[rSCAN] trigonal Cd2ZnF6 [P-3m1]: mean atomic volume = 12.2 Å³/atom
[GGA-PBEsol] trigonal TaNbC [P3m1], +3% biaxial strain in the (11-20) plane: mean atomic volume = 14.3 Å³/atom